First-principles data

[PBEsol on HSE06 geometries] beta-trisilicon tetranitride, complex formed by Hf substituting for Si and P substituting for Si, charge 0, spin 1/2, about C1 symmetry, nucleus: Si with 4 N at 1.73 to 1.74 Å, 4.61 Å from the atom with the most spin (remark: this charge is never the stable one; the isotropic part lacks core polarization): isotropic ²⁹Si hyperfine coupling a = -68.5 MHz, axial ²⁹Si hyperfine coupling b (A∥ = a + 2b) = -3.87 MHz
[HSE06 hybrid DFT] gallium mononitride (GaN), complex formed by Be substituting for Ga and a F interstitial, charge -1, spin 1/2, about Cs symmetry, nucleus: N with 4 Ga at 1.92 to 1.97 Å, 2.64 Å from the atom with the most spin: principal ¹⁴N hyperfine value (smallest in size) = 13.3 MHz, principal ¹⁴N hyperfine value (middle in size) = 13.4 MHz, principal ¹⁴N hyperfine value (largest in size) = 25.6 MHz, core-polarization part of the isotropic ¹⁴N hyperfine coupling = -3.80 MHz
[r2SCAN+rVV10] hydroxylated rutile SnO2(110) with 4.7 terminal OH and 4.7 bridging OH per nm², reaction O-H* + SnMe(NMe2)3 → O-Sn(NMe2)3* + CH4 (first ligand exchange), A = 1.29 nm² per surface cell (remark: this method missed its lab check on barriers; a barrierless path may exist; a lower path may exist; other bonds change too; sensitive to the slab's thickness): reverse barrier (from the adsorbed products) = 2.53 eV
[HSE06 hybrid DFT] A-type lanthanum(III) oxide, native O interstitial, total spin moment of 0 μB in the 0 charge state and 1 μB in the -1 charge state, with a metastable structure in the -1 charge state (remark: one charge is never the lowest (negative U); from an extrapolated curve; such barriers missed their lab check, and real ones can be far lower): classical capture barrier from the configuration-coordinate curves (electron capture at charge 0) = 0.12 eV, Marcus capture barrier (electron capture at charge 0) = 0.13 eV